Simulation summary

When the reaction SiI3N(CH3)2* → N(CH3)2* + SiI3* on Si-terminated Mo3Si(110) is calculated with rev-vdW-DF2 (remark: this method missed its lab check), the energy of the activated complex relative to the reactant in the gas phase is -1.23 eV.

We ran optB88-vdW//rev-vdW-DF2 on the decomposition of surface-bound MoO2Br2 to surface-bound MoOBr2 and O on Mo(110) with 3.6 coadsorbed C2H5 per nm² (simulation cell of 1.12 nm² in the surface plane) (remark: the same calculation in rev-vdW-DF2 missed its lab check on clean surfaces' barriers; the layer rearranges into a higher form than its reference, and a lower one may exist) and found that its energy of the activated complex relative to the reactant in the gas phase is -4.79 eV and its ΔEa,app (covered − clean), with gas-phase reference states is 0.24 eV.

We ran rev-vdW-DF2 on the decomposition of surface-bound RuO3 to surface-bound RuO2 and O on Ru(0001) with 3.9 coadsorbed C atoms per nm² (simulation cell of 1.02 nm² in the surface plane) (remark: this method missed its lab check on clean surfaces' barriers; the search may have missed a lower arrangement of the layer; any barrier to entering the layer is left out) and found that its energy of the activated complex relative to the reactant in the gas phase is -3.80 eV.

When Al(C2H5)3(ads) → Al(C2H5)2(ads) + C2H5(ads) on θ-CuAl2(001) (Al termination, C2H5 precoverage 4.1 nm⁻²) (simulation cell of 1.46 nm² in the surface plane) is calculated with optB88-vdW//rev-vdW-DF2 (remark: the same calculation in rev-vdW-DF2 missed its lab check on clean surfaces' barriers; the layer rearranges into a higher form than its reference, and a lower one may exist; getting through the layer probably has a higher barrier), the energy of the activated complex relative to the reactant in the gas phase is -0.56 eV.

When the reaction CH3CH2OH* → CH2CH2OH* + H* on Rh(111) precovered with 9.9 CO per nm² (1.01 nm² cell) is calculated with optB88-vdW//rev-vdW-DF2 (remark: the same calculation in rev-vdW-DF2 missed its lab check on clean surfaces' barriers; any barrier to entering the layer is left out), the energy of the activated complex relative to the reactant in the gas phase is 0.32 eV.

When the reaction ScCl3* → ScCl2* + Cl* on Al/Sc-terminated Al3Sc(111) precovered with 10.3 Sc per nm² (1.16 nm² cell) is calculated with optB88-vdW//rev-vdW-DF2 (remark: the same calculation in rev-vdW-DF2 missed its lab check on clean surfaces' barriers), the energy of the activated complex relative to the reactant in the gas phase is -4.03 eV and the ΔEa,app (covered − clean), with gas-phase reference states is -1.69 eV.

We ran RPBE//rev-vdW-DF2 on H transfer from adsorbed SiH4 to the surface, leaving adsorbed SiH3, on Si-terminated C54-TiSi2(111) already bearing 4.4 CH3CH(CH3)O per square nanometer (simulation cell of 1.36 nm² in the surface plane) (remark: the layer has a lower arrangement that the search missed; the surface itself rearranges; counts from the reactant's rearranged layer; the top may be too high, as its layer is in a higher form than the reactant's; the search may have missed a lower arrangement of the layer) and found that its energy of the activated complex relative to the reactant in the gas phase is 1.59 eV.

We ran rev-vdW-DF2 on SiH3OC(CH3)(CHC(CH3)(O))* → SiH2OC(CH3)(CHC(CH3)(O))* + H* on Ir(211) (remark: this method missed its lab check; it probably has a faster way to split; the saddle is mainly another motion than the bond's breaking) and found that its energy of the activated complex relative to the reactant in the gas phase is -2.61 eV.